First-principles data

## cubic diamond (C), substitutional Y, charge 0, spin 1/2, about Cs symmetry, nucleus: C with 4 C at 1.51 to 1.56 Å, 2.19 Å from the atom with the most spin, mean of 2 alike
HSE06 results
principal ¹³C hyperfine value (smallest in size): 26.0 MHz
principal ¹³C hyperfine value (middle in size): 26.2 MHz
principal ¹³C hyperfine value (largest in size): 35.0 MHz
core-polarization part of the isotropic ¹³C hyperfine coupling: -2.24 MHz

## 3C-SiC, O atom occupying a C lattice site adjacent to a C-on-Si antisite defect, 3C polytype, charge +1, spin 1/2, about C3v symmetry, nucleus: C with 1 C at 1.56 Å and 3 Si at 1.92 to 1.94 Å, 1.56 Å from the atom with the most spin, mean of 3 alike
HSE06 results
principal ¹³C hyperfine value (smallest in size): -13.9 MHz
principal ¹³C hyperfine value (middle in size): -17.0 MHz
principal ¹³C hyperfine value (largest in size): -18.6 MHz
core-polarization part of the isotropic ¹³C hyperfine coupling: 1.08 MHz

## monoclinic ZrO2 [P2_1/c], Hf atom occupying a Zr lattice site adjacent to a C atom occupying an O lattice site, charge +3, spin 1/2, on the O site with 3 Zr at a mean 2.09 Å, about C1 symmetry, nucleus: C with 2 O at 1.38 to 1.39 Å, 2 Zr at 2.33 to 2.64 Å and 1 Hf at 2.46 Å, part of the defect and with the most spin
HSE06 results
principal ¹³C hyperfine value (smallest in size): 31.7 MHz
principal ¹³C hyperfine value (middle in size): 34.0 MHz
principal ¹³C hyperfine value (largest in size): 203 MHz
core-polarization part of the isotropic ¹³C hyperfine coupling: -62.8 MHz

## corundum (Al2O3), Cu interstitial adjacent to a C atom occupying an O lattice site, charge +1, spin 1, about C1 symmetry, nucleus: C with 1 Cu at 1.89 Å and 4 Al at 1.97 to 2.11 Å, part of the defect and with the most spin
HSE06 results
principal ¹³C hyperfine value (smallest in size): -19.2 MHz
principal ¹³C hyperfine value (middle in size): 21.5 MHz
principal ¹³C hyperfine value (largest in size): 78.1 MHz
core-polarization part of the isotropic ¹³C hyperfine coupling: -51.0 MHz